rutile germanium dioxide (P42/mnm), substitutional P impurity at the O site (P_O) by r2SCAN -> Bader charge of the P atom in charge state +7 3.90 e
ordered Mg0.25Zn0.75Se (P-43m), substitutional P impurity at the Zn site (P_Zn), alloy with an ordered atomic arrangement by r2SCAN -> Bader charge of the P atom in charge state +3 0.56 e, Bader charge of the P atom in charge state +2 0.49 e, Bader charge of the P atom in charge state +1 0.49 e, Bader charge of the P atom in charge state 0 0.30 e, Bader charge of the P atom in charge state -1 0.04 e